Within r²SCAN shifted to the HSE06 gap, rhombohedral TiK2TeO6 (R3) is found to have a photon energy at which the direct absorption coefficient reaches 1 μm⁻¹ of 4.32 eV, a computed absorption onset energy minus bandgap of 0.19 eV, a photon energy at which the direct absorption coefficient reaches 10 μm⁻¹ of 5.06 eV, a direct contribution to the absorption coefficient at 589 nm of 0.00 per μm and a theoretical maximum power conversion efficiency of a 0.5 μm thick solar cell from direct absorption of 0.0 %.

Within DFT-r2SCAN, FeCoAs4 (P2/m) is found to have a K0 of 135 GPa.